Calculated properties

crystal; system; functional; remark; min. Zr-O bond distance [Å]; Zr-O bond length (max) [Å]; Zr–F(ads) bond length [Å]
bare m-ZrO2(-111) surface; "surface Zr atom (bonded to 6 O, and to F of the adsorbate; 1.2 Å below the adsorbate-free surface's top heavy atom) beside reacted F2 (split into 2 × F (on Zr)), adsorbed at an areal density of 0.75/nm²"; r²SCAN+rVV10; other products may be lower; 1.99; 2.68; 2.15